{"formula": "fourfold vacancy beside Sc in polar HfO2 at Δμ(O) = −3 eV", "xc": "r2SCAN (Freysoldt)", "remark": "Fermi level 2 eV below the conduction edge", "E_form [eV]": 2.82}